First-principles data

Calculations on NaMgSb (P4/nmm) (-2% uniaxial strain along [110]) with PBEsol yield a softest optical mode frequency at q = 0 (negative if unstable) of 73.13 cm-1.

With PET-OMAD-S+D3(BJ) (machine-learned potential), we obtain for carbon disulfide (P4_2/mnm) (at 6 GPa) a softest optical mode frequency at q = 0 (negative if unstable) of 109.8 cm-1.

Calculations on Mg2Fe3Ge (R-3m) with PET-OMat-S (machine-learned potential) yield a V/N of 14.5 Å^3/atom.

With r²SCAN, we obtain for Ag4Co (Ibam) a calculated VBM–CBM gap of 0.00 eV.

With r²SCAN, we obtain for CuCo5Ge3 (P6_3/mcm) a DOS within ~0.4 eV of E_F of 0.629 states/eV per atom, a spin polarisation near the Fermi level of -28.74 % and a highest spin moment of any atom of 1.374 μ_B.

Calculations on Ba4Hf3SnO12 (P4/mmm) with r²SCAN yield a mass density of 8.068 g/cm^3, a mean nearest-neighbour distance of 2.245 Å, an a-axis lattice constant of 4.161 Å, a lattice parameter c of 16.59 Å and a Sn-site bond length averaged over the 4 nearest neighbours of 2.069 Å.

Calculations on Pt4Te (P-421c) with PBEsol yield an E_f of 0.07 eV atom⁻¹.

Calculations on Fe3Pb4 (C2/m) with PBEsol yield an E_f of 0.35 eV atom⁻¹.

With PBEsol, we obtain for NbW2Mo4 (C2/m) (+1.6% uniaxial strain along [001]) a V/N of 15.8 Å^3/atom.

With PBEsol, we obtain for Gd3S2F4 (I4/mmm) (+3% uniaxial strain along [001]) an a-axis lattice constant of 3.840 Å, a lattice parameter c of 19.92 Å, a mass density of 6.918 g/cm^3, a mean nearest-neighbour distance of 2.521 Å, a minimum distance from Gd to its nearest neighbors of 2.339 Å and a distance from gadolinium to the furthest atom in its first coordination sphere of 2.826 Å.

Calculations on Mg4Rh2NiAu (R-3m) with SevenNet-0 (machine-learned potential) yield a V/N of 15.5 Å^3/atom.

With LDA, we obtain for YAgCuIn (F-43m) a calculated VBM–CBM gap of 0.00 eV.

With PBEsol+DMFT, we obtain for FeIr3 (Cmcm) a largest long-lived d-shell local moment in the paramagnetic state of 1.007 μ_B, a max. d-shell μ_inst of 2.101 μ_B and a quasiparticle mass enhancement 1/Z of 1.506.

With r²SCAN, we obtain for Mg2GaBiO6 (R3) (remark: without LO-TO splitting) a highest-frequency Γ mode without LO–TO splitting of 639 cm-1.

With r²SCAN, we obtain for HfTi3O8 (Cm) (-1% biaxial strain in the (100) plane) a strain energy of 2.335 meV per atom and a mean in-plane stress σ_∥ (positive = tensile) of -2.950 GPa.

Calculations on ordered MoSe1.5Te0.5 (Cm) with r²SCAN+D3(BJ) yield a mass density of 6.786 g/cm^3, a mean nearest-neighbour distance of 2.562 Å, an a-axis lattice constant of 12.06 Å, a lattice constant b of 6.638 Å, a lattice parameter c of 8.947 Å and a conventional-cell β of 130.5 deg.

With SevenNet-l3i5 (machine-learned potential), we obtain for ordered Bi2Se0.5Te2.5 (Imm2) (remark: without LO-TO splitting) a highest-frequency Γ mode without LO–TO splitting of 113 cm-1.

With MEAM (force field), we obtain for A15 Mo3Pt (+2% biaxial strain in the (001) plane) a strain energy of 23.10 meV per atom and a mean in-plane stress σ_∥ (positive = tensile) of 11.51 GPa.

Calculations on Ta2W3Mo2 (R-3m) (-1% biaxial strain in the (0001) plane) with HSE06 yield a calculated VBM–CBM gap of 0.00 eV.

With BEEF-vdW, we obtain for tetragonal indium monotelluride (+2.4% uniaxial strain along [001], other dimensions held) an absorption edge at α = 10 μm⁻¹ of 1.603 eV, a reflectance (589 nm) of 47.02 %, a refractive index at 589 nm of 4.686, a k (589 nm) of 1.745, a refractive index at 193 nm of 0.815 and a k (193 nm) of 1.926.

Calculations on NpN2 (Fm-3m) with HSE06 (remark: doubtful) yield a longitudinal wave speed c_L in a polycrystal of 4.466 km/s, a speed of sound (shear waves, polycrystal) of 2.087 km/s and a Debye temperature Θ_D from the average sound velocity of 307.4 K.

With WC, we obtain for Zr2CrMnCo2 (Cmcm) (remark: doubtful: it includes the strain energy of another functional's geometry) an E_f of -0.25 eV atom⁻¹.

With PET-OMat-S (machine-learned potential), we obtain for Rb3RhO4 (I4/mmm) (-1% uniaxial strain along [100]) a strain energy of 0.393 meV per atom and a uniaxial normal stress (compression negative) of -0.604 GPa.

Calculations on ordered Mg0.25Hg0.75Se0.75Te0.25 (P3m1) (+3% biaxial strain in the (11-20) plane, other dimensions held) with HSE06 yield a calculated VBM–CBM gap of 0.00 eV.

Calculations on Mn3Pt (P6_3/mmc) with HISS yield a DOS within ~0.2 eV of E_F of 0.442 states/eV per atom.

Calculations on lanthanum disilicate (C2/m) with LDA (remark: doubtful: it includes the strain energy of another functional's geometry) yield an E_f of -3.51 eV atom⁻¹.

With DD-r²SCANH, we obtain for Rb2AgLuF6 (Fm-3m) a calculated VBM–CBM gap of 7.58 eV.

With HSE06+D3, we obtain for LuHI2 (P63/mmc) (+1.6% uniaxial strain along [11-20]) (remark: doubtful: the cell may not be fully relaxed) a lattice parameter c of 15.78 Å, a mass density of 6.736 g/cm^3 and an average Poisson strain of -0.118 %.

Calculations on NaAgTlAlS4 (I-4) with LMBJ yield a calculated VBM–CBM gap of 1.92 eV.

With r²SCAN, we obtain for HgB2GeO6 (R-3) (-2.25% biaxial strain in the (11-20) plane, other dimensions held) a mean nearest-neighbour distance of 1.512 Å, a minimum distance from O to its nearest neighbors of 1.366 Å and a distance from oxygen to the furthest atom in its first coordination sphere of 1.370 Å.

With WC, we obtain for CrFe3 (Pm-3m) (remark: doubtful) a calculated VBM–CBM gap of 0.00 eV.

With PBEsol, we obtain for Tl2Se (P-3m1) an elastic stiffness c33 of 21.59 GPa, an elastic stiffness c44 of 18.66 GPa, a ν (Hill average) of 0.298, a longitudinal wave speed c_L in a polycrystal of 2.022 km/s, a speed of sound (shear waves, polycrystal) of 1.085 km/s and a Debye temperature Θ_D from the average sound velocity of 115.1 K.